Within DFT-HSE06, conduction electrons in SmSF [P4/nmm] is found to have a Seebeck coefficient at 900 K and a carrier concentration of 1e+18 cm⁻³ of -524 μV K⁻¹, a Seebeck coefficient at 900 K and a carrier concentration of 1e+19 cm⁻³ of -327 μV K⁻¹ and a Seebeck coefficient at 900 K and a carrier concentration of 1e+20 cm⁻³ of -147 μV K⁻¹.